First-principles data

| crystal | space group | case | functional | remark | E_f [eV/atom] | measured |
|---|---|---|---|---|---|---|
| TiWRu3Co2Ni | No. 24 | - | GGA-PBEsol | - | -0.19 | - |
| Cu8In6Sn6Bi3Sb | No. 6 | - | r²SCAN | - | 0.05 | - |
| SrZn2 | P6/mmm | - | HSE | doubtful: it includes the strain energy of another functional's geometry | -0.19 | - |
| MgHg2S3 | Cmc21 | - | N12 | doubtful: it includes the strain energy of another functional's geometry | -0.47 | - |
| PtAgBi2 | No. 164 | - | r2SCAN+SOC | - | -0.07 | - |
| HfTi2Se | No. 63 | - | MS-PBEl | doubtful: it includes the strain energy of another functional's geometry | -0.66 | - |
| ordered Mg0.5Zn0.25Hg0.25S0.25Se0.75 | No. 6 | - | GGA-PBEsol | - | -0.85 | - |
| HfZr2SeSTe4 | No. 8 | - | rev-vdW-DF2 | - | -1.08 | - |
| BaZn2Al2Ga3 | No. 8 | - | PET-MAD-S 1.6 (machine-learned potential) | - | -0.24 | - |
| Zn6Se4TeS | C222 | - | PET-MAD-S 1.6 (machine-learned potential) | - | -0.83 | - |
| AgP2VS6 | - | nanosheet | DFT-LDA | not the ground state; doubtful: it includes the strain energy of another functional's geometry | -0.39 | - |
| ScSb5Se6Te3 | No. 8 | nanosheet, 1L | r2SCAN+rVV10 | doubtful: it includes the strain energy of another functional's geometry | -0.45 | - |
| Mn2Pt3Ni5 | P4/mmm | - | GGA-PBEsol | - | -0.03 | - |
| Na4UO5 | I4/m | - | MACE-MPA-0 (machine-learned potential) | - | -2.47 | formation enthalpy -2456.6 kJ/mol (298.15 K, weighted average, selected value, solution calorimetry) |
| CsKUBr6 | No. 216 | - | r²SCAN | - | -1.94 | - |
| ordered Zr0.75Ti0.25CoGe | No. 6 | - | r²SCAN | - | -0.65 | - |